DFT results

PBE0-D3(BJ)/SMD//B3LYP-D4 predicts that Ga–As bond oxidation in GaCl₂(H₂O)-AsH₂ (GaAs cluster model) by aqueous Br₂ (3 further explicit waters, etchant at 1 mol/L, multistep oxidation) (remark: this method missed its lab check; includes the metal's uptake of water; the metal may hold too few waters) has a Gibbs energy of the fourth transition state relative to the separated reactants (Ga-Br forms and As-Br breaks, 25 °C) of -121.8 kJ/mol, a Gibbs energy of the fourth intermediate relative to the separated reactants (with the bond whole and a new group other than water on the metal after the oxidant has split, 25 °C) of -127.3 kJ/mol, a Gibbs energy of the fifth intermediate relative to the separated reactants (with the bond whole and a new group other than water on the metal after the oxidant has split, 25 °C) of -157.8 kJ/mol, a Gibbs energy of the sixth transition state relative to the separated reactants (As-Br forms and H transfer, 25 °C) of -128.3 kJ/mol, a Gibbs energy of the sixth intermediate relative to the separated reactants (with the bond whole and a new group other than water on the metal after the oxidant has split, 25 °C) of -160.2 kJ/mol and a Gibbs energy of the seventh transition state relative to the separated reactants (Ga-As breaks, 25 °C) of -132.7 kJ/mol. ωB97M-V/C-PCM//B3LYP-D4 gives the cleavage of the Si–N bond of the silicon nitride cluster model Si(NH₂)₂F-NHSiH₃ by HF in aqueous solution (3 further explicit waters, etchant at 1 mol/L, associative path) (remark: this method missed its lab check; in ωB97M-V/SMD it lies below a neighboring minimum, so is no barrier from that side) a free energy of the H-transfer transition state TS4 relative to the isolated reactants at 25 °C of -33.4 kJ mol⁻¹.